Li2IrIn [F-43m], neutral Ir vacancy, 32-atom cell
functional: WC
density of states within about 0.4 eV of the Fermi energy: 0.346 states/eV per atom

orthorhombic CN2Nb2W [No. 38]
functional: r2SCAN+SOC
density of states within about 0.4 eV of the Fermi energy: 0.148 states/eV per atom

Se4TaW, point defect Sb(Ta) in a sheet, 25% Sb
functional: DFT (PBEsol)
remark: doubtful: the average over energy may be far from the value at the Fermi level itself, and can even change the other way
density of states within about 0.4 eV of the Fermi energy: 0.300 states/eV per atom

TaVSn2S6TeSe [P3m1]
functional: rVV10
density of states within about 0.4 eV of the Fermi energy: 0.399 states/eV per atom
spin polarization near EF: 38.85 %
largest atomic spin magnetic moment: 1.153 μB

hexagonal ordered Ta0.5Nb0.5S2 [No. 187], point defect Nb(Ta)⁰, 24-atom cell
functional: r2SCAN+SOC
remark: doubtful: the cells may differ in a second way, such as a distortion that only some of them made, so their differences needn't come from the stated change
density of states within about 0.4 eV of the Fermi energy: 0.598 states/eV per atom

tetragonal CuRh2Se4 [No. 141], point defect Rh(Cu)⁰, 28-atom cell
functional: DFT (r2SCAN)
density of states within about 0.4 eV of the Fermi energy: 0.466 states/eV per atom

TaNbCo4 [F-43m], neutral Nb-on-Ta antisite, 24-atom cell
functional: DFT (PBE)
density of states within about 0.4 eV of the Fermi energy: 1.538 states/eV per atom
spin polarization near EF: -7.02 %
largest atomic spin magnetic moment: 0.261 μB

rhombohedral NbS4W [No. 160], point defect Va(W)⁰, 24-atom cell
functional: vdW-DF
density of states within about 0.4 eV of the Fermi energy: 0.662 states/eV per atom

trigonal NbS2Se2W [No. 156], point defect Va(Se)⁰ (next to 3 W), 24-atom cell
functional: PBE+D3(BJ)
density of states within about 0.4 eV of the Fermi energy: 0.444 states/eV per atom

tetragonal Ge2Hf3 [No. 127], point defect Mo(Hf) (6-fold site), 1 in 18
functional: DFT (r2SCAN)
density of states within about 0.4 eV of the Fermi energy: 0.531 states/eV per atom

orthorhombic Cd3S4Sn [No. 65], point defect As(S) (next to 4 Cd and 2 Sn), 25% As
functional: PBE+D3
remark: doubtful: the average over energy may be far from the value at the Fermi level itself, and can even change the other way
density of states within about 0.4 eV of the Fermi energy: 0.181 states/eV per atom

orthorhombic PbSiSn2 [No. 25], point defect In(Sn) (next to 2 Pb and 2 Sn), 25% In
functional: SCAN
density of states within about 0.4 eV of the Fermi energy: 0.245 states/eV per atom